Computed values

Within r²SCAN+SOC, a titanium substitutional on lanthanum (Ti_La) in anti-ThCr2Si2-type La2BiO2 (1/10 substitution) is found to have an average DOS within approximately ±0.4 eV of the Fermi level of 0.238 states/eV per atom.
monoclinic Nb2TaMo3W3 [Cm, #8] was studied in DFT (PBEsol), where its enthalpy of formation equals -0.09 eV per atom.